wurtzite gallium mononitride (space group P6₃mc, No. 186), Sr at the Ga position (Sr_Ga), charge +1, spin 1, about Cs symmetry, nucleus: Ga with 4 N at 1.91 to 1.99 Å, 1.99 Å from the atom with the most spin, mean of 2 alike by r2SCAN on HSE06 geometries => CQ(⁶⁹Ga) 23.2 MHz, net unpaired spin inside the atomic Voronoi polyhedron -0.006 electrons
β-Si₃N₄(0001) with surface densities of 6.0 nm⁻² for NH₂ and 6.0 nm⁻² for NH, band of the Si-N stretch of NH2 bonded to Si (3 modes per cell) at the reacting site before the step N-H* + RuCp2 → N-Ru(C5H5)* + CpH, lateral cell size 1.5 nm² by GGA-PBEsol => bond length averaged over the stretching bonds 1.732 Å
Cu(acac)2 adsorbed on Al/Cu-terminated η2-CuAl(001) (axes b < c < a), acac: acetylacetonate by r2SCAN+rVV10//rev-vdW-DF2 (remark: the same calculation in rev-vdW-DF2 missed its lab check on binding energies) => ΔG_ads (harmonic approximation, 200 °C, 10 Pa) -3.16 eV, ΔG_ads (harmonic approximation, 300 °C, 10 Pa) -2.87 eV, ΔG_ads (harmonic approximation, 400 °C, 10 Pa) -2.58 eV
bare Rh(111), C atom (bonded to 3 H and Pt; one of 2 alike) of intact adsorbed Pt(MeCp)Me3, coverage 1.01 per nm² by PBEsol ΔSCF on r2SCAN+rVV10 geometries (remark: its lab check passed, but had no case like this; partly dissociated, with a bond stretched by over 18%) => C 1s binding energy (referenced to the Fermi level, calibrated to one measured line) 283.26 eV
monoclinic HfO2 (space group P21/c), S on O's site next to Si on Hf's site, charge 0, on the O site with 4 Hf at 2.14 to 2.25 Å by r²SCAN (remark: such values missed their lab check) => defect-induced change in the 1s binding energy of one oxygen atom 2.0 Å from the center of the defect (initial-state model, relative to the perfect crystal) 0.29 eV, initial-state O 1s BE shift vs. pristine bulk (one atom at 2.2 Å from the defect center, lower-valued of 2 distinct environments there) 0.15 eV, initial-state chemical shift of the oxygen 1s binding energy, referenced to the perfect lattice, for the atom with the higher value of 2 distinct kinds lying 2.2 Å from the centre of the defect 0.49 eV, defect-induced change in the 1s binding energy of one oxygen atom 2.5 Å from the center of the defect (initial-state model, relative to the perfect crystal) -0.50 eV, initial-state O 1s BE shift vs. pristine bulk (one atom at 2.7 Å from the defect center, lower-valued of 2 distinct environments there) -0.81 eV, initial-state chemical shift of the oxygen 1s binding energy, referenced to the perfect lattice, for the atom with the higher value of 2 distinct kinds lying 2.7 Å from the centre of the defect 0.50 eV
antipolar Pbca phase of HfO₂ with Ga and V substituted on 9.38% and 9.38% of the cation sites, respectively, stress-free, Hf₂₆Ga₃V₃O₆₄ SQS supercell, one configuration by HSE06 on r2SCAN+rVV10 geometries (remark: not checked against measurements) => theoretical band gap Eg (counting any defect levels) 3.1 eV
amorphous SiO₂ at a free-OH density of 1.4 nm⁻², reaction Si(OCH3)2* + CH3OH(g) → Si(OCH3)3* + H* (on O) at a top Si atom (originally bonded to 4 O), lateral cell area of 1.45 nm² by r2SCAN+rVV10 (remark: not checked against measurements; a state may be metastable; another Si also takes a fifth neighbour, which the equation doesn't show; one patch of a glass that a learned potential made; the site is in a strained three-membered ring; the surface is metastable, as it has a lower form) => reaction energy of ligand uptake -0.96 eV
bare β-Ga2O3(010), surface Ga atom (bonded to 3 O, and to Cl of the adsorbate; 0.1 Å above the adsorbate-free surface's top heavy atom; Ga-O 1.82 to 1.91 Å, Ga-adsorbate Cl 2.22 Å) beside reacted HfCl4 (split into Cl3Hf (on Ga and O) and Cl (on Ga)), coverage 0.73 per nm² by PBEsol ΔSCF on r2SCAN+rVV10 geometries (remark: its lab check passed, but had no case like this; the surface is metastable, as it has a lower form; its calibration, in a metal, may not carry over; other products may be lower) => EB(Ga 2p3/2) (adsorbate-free surface E_vac = 0, calibrated to one experimental line) 1123.58 eV